MgIn2TiO6 (space group R3)
functional: HSE06 hybrid DFT
electronic permittivity: 4.24
refractive index: 2.06
birefringence: 0.078
reflectance below the gap: 0.120
electronic polarisability: 14.1 Å³ per formula unit

Al8SbAs7 (space group F-43m)
functional: HSE06 hybrid DFT
electronic permittivity: 8.46
refractive index: 2.91
birefringence: 0.000
reflectance below the gap: 0.239
electronic polarisability: 64.5 Å³ per formula unit

monoclinic double perovskite Sr2CaMoO6
functional: HSE06 hybrid DFT
electronic permittivity: 4.04
refractive index: 2.01
birefringence: 0.019
reflectance below the gap: 0.113
electronic polarisability: 16.6 Å³ per formula unit

vanadium dioxyfluoride (space group Pnma)
functional: r²SCAN and r²SCAN+rVV10
electronic permittivity: 4.10
ionic permittivity: 7.65
refractive index: 2.03
birefringence: 0.421
reflectance below the gap: 0.115
electronic polarisability: 5.70 Å³ per formula unit

scheelite-type silver periodate
functional: r2SCAN meta-GGA
electronic permittivity: 5.07
ionic permittivity: 5.15
refractive index: 2.25
birefringence: 0.013
reflectance below the gap: 0.148
electronic polarisability: 11.7 Å³ per formula unit

Rb2CoF6 (space group Fm-3m)
functional: HSE06 hybrid DFT
electronic permittivity: 2.19
refractive index: 1.48
birefringence: 0.000
reflectance below the gap: 0.037
electronic polarisability: 10.1 Å³ per formula unit

Cs2P2S6 (space group Immm)
functional: r²SCAN and r²SCAN+rVV10
electronic permittivity: 3.64
ionic permittivity: 1.71
refractive index: 1.91
birefringence: 0.212
reflectance below the gap: 0.097
electronic polarisability: 32.8 Å³ per formula unit

LiBeAs (space group P4/nmm)
functional: HSE06 hybrid DFT
electronic permittivity: 8.15
refractive index: 2.85
birefringence: 0.312
reflectance below the gap: 0.231
electronic polarisability: 7.28 Å³ per formula unit

C16H6O8Pb2 (space group C2/m)
functional: r²SCAN and r²SCAN+rVV10
electronic permittivity: 3.76
ionic permittivity: 4.04
refractive index: 1.94
birefringence: 0.467
reflectance below the gap: 0.102
electronic polarisability: 39.8 Å³ per formula unit

Ce(IO3)4 (space group P42/n)
functional: HSE06 hybrid DFT
electronic permittivity: 4.21
refractive index: 2.05
birefringence: 0.129
reflectance below the gap: 0.119
electronic polarisability: 31.4 Å³ per formula unit

AgAlO2 (space group Pna21)
functional: HSE06 hybrid DFT
electronic permittivity: 3.54
refractive index: 1.88
birefringence: 0.013
reflectance below the gap: 0.093
electronic polarisability: 5.57 Å³ per formula unit

wurtzite GeSi
functional: HSE06 hybrid DFT
electronic permittivity: 12.0
refractive index: 3.47
birefringence: 0.134
reflectance below the gap: 0.305
electronic polarisability: 8.00 Å³ per formula unit

strontium zinc oxide (space group Pna21)
functional: r2SCAN meta-GGA
electronic permittivity: 3.60
ionic permittivity: 5.54
refractive index: 1.90
birefringence: 0.058
reflectance below the gap: 0.096
electronic polarisability: 6.96 Å³ per formula unit

Sn2OF2 (space group C2/m)
functional: HSE06 hybrid DFT
electronic permittivity: 4.36
refractive index: 2.09
birefringence: 0.178
reflectance below the gap: 0.124
electronic polarisability: 11.4 Å³ per formula unit

M'-gadolinium tantalate
functional: DFT (PBEsol)
electronic permittivity: 4.91
ionic permittivity: 12.2
refractive index: 2.22
birefringence: 0.123
reflectance below the gap: 0.143
electronic polarisability: 10.1 Å³ per formula unit

Na2PdS2 (space group Cmc21)
functional: HSE06 hybrid DFT
electronic permittivity: 5.57
refractive index: 2.36
birefringence: 0.852
reflectance below the gap: 0.164
electronic polarisability: 14.4 Å³ per formula unit

Li2MnP2O7 (space group P21/c)
functional: HSE06 hybrid DFT
electronic permittivity: 2.59
refractive index: 1.61
birefringence: 0.015
reflectance below the gap: 0.055
electronic polarisability: 11.0 Å³ per formula unit

thiospinel ZnCo2S4
functional: HSE06 hybrid DFT
electronic permittivity: 9.20
refractive index: 3.03
birefringence: 0.000
reflectance below the gap: 0.254
electronic polarisability: 19.2 Å³ per formula unit

Cu3VSeS3 (space group R3m)
functional: r2SCAN meta-GGA
electronic permittivity: 7.07
ionic permittivity: 0.37
refractive index: 2.66
birefringence: 0.015
reflectance below the gap: 0.206
electronic polarisability: 25.5 Å³ per formula unit

Co(H3PO4)2(H2PO4)2 (space group P-1)
functional: r²SCAN+U+rVV10 and HSE06
electronic permittivity: 2.42
ionic permittivity: 2.46
refractive index: 1.56
birefringence: 0.066
reflectance below the gap: 0.047
electronic polarisability: 22.2 Å³ per formula unit

sodium tetrafluoroantimonate (space group P21/c)
functional: HSE06 hybrid DFT
electronic permittivity: 2.40
refractive index: 1.55
birefringence: 0.080
reflectance below the gap: 0.046
electronic polarisability: 6.67 Å³ per formula unit

Bi2MnGaO6 (space group P1)
functional: HSE06 hybrid DFT
electronic permittivity: 5.64
refractive index: 2.38
birefringence: 0.183
reflectance below the gap: 0.166
electronic polarisability: 18.0 Å³ per formula unit

pyrite-type tin dioxide
functional: HSE06 hybrid DFT
electronic permittivity: 4.45
refractive index: 2.11
birefringence: 0.000
reflectance below the gap: 0.127
electronic polarisability: 4.24 Å³ per formula unit
measured: SnO2 (P42/mnm): electronic permittivity 4.1 (approximate value); SnO2 (cassiterite, P42/mnm): size of the birefringence 0.1 (single crystal, at 589 nm); SnO2 (rutile, P42/mnm): refractive index 2.006

BiS2 (space group C2/m)
functional: HSE06 hybrid DFT
electronic permittivity: 8.45
refractive index: 2.91
birefringence: 0.624
reflectance below the gap: 0.238
electronic polarisability: 13.6 Å³ per formula unit